DFT results

Compound, Symmetry, Method, SHC for spin along the spin-current direction (r2SCAN) [ħ/e S/cm], r2SCAN SHC [ħ/e S/cm]
PaSiTe, I4/mmm, "r2SCAN, intrinsic part, bands filled at 300 K", 207, -138